Calculated properties

L21 LuCu2In; PBEsol; theoretical Eg 0.0 eV
ZrZnIn (P6_3/mmc); PBEsol (remark: doubtful); unscreened plasma energy in the basal plane 3.330 eV
RuRh2Pt (P4/mmm); r²SCAN; ΔHf 0.0 eV atom⁻¹
Pd2AuZn3 (P4/mmm), +1.5% biaxial strain in the (001) plane, other dimensions held; r²SCAN; avg. NN distance rNN 2.676 Å; minimum distance from Au to its nearest neighbors 2.777 Å; distance from Au to its farthest first-shell neighbor 2.995 Å
Ti2ZnAl (P4/mmm); SevenNet-0 (machine-learned potential); frequency of the lowest Γ-point optical mode (negative values denote imaginary frequencies) 137.2 cm⁻¹
YScAl2Ge2 (Pm); r²SCAN; N(E) within ~0.4 eV of EF 0.298 states/eV per atom; highest Gamma-point phonon wavenumber of the calculated cell 335.4 cm⁻¹; mixing enthalpy with respect to Cmcm ScAlGe and Cmcm YAlGe 17.60 meV atom⁻¹
Ti4Mo (I4/m); HSE06; theoretical Eg 0.0 eV
CaSbS2Br (C2/m); r²SCAN+D3(BJ); frequency of the lowest Γ-point optical mode (negative values denote imaginary frequencies) 28.99 cm⁻¹; lattice thermal conductivity (κxx + κyy + κzz)/3 at room temperature 1.511 W/mK; direction-averaged lattice contribution to the thermal conductivity at room temperature with every element isotopically pure 1.517 W/mK
Na3HCl2 (P-3m1); LDA; hole eff. mass (directional harmonic avg.) 1.936 m_e
MgScGa2 (P4/mmm); r²SCAN+D3(BJ)-ATM; N(E) within ~0.2 eV of EF 0.271 states/eV per atom
AlSiP (R3m); PBEsol on HSE06 bands + SOC; electron mobility (directional average, 300 K) 283.5 cm² V⁻¹ s⁻¹; basal-plane electron mobility at room temperature 352.2 cm² V⁻¹ s⁻¹; μn (∥ c, T = 300 K) 146.0 cm² V⁻¹ s⁻¹; Tr(μh)/3 at room temperature 195.5 cm² V⁻¹ s⁻¹; basal-plane hole mobility at room temperature 254.4 cm² V⁻¹ s⁻¹; c-axis μp at room temperature 77.81 cm² V⁻¹ s⁻¹
La2PtPdP2 (P-6m2); r²SCAN; ΔHf -1.5 eV atom⁻¹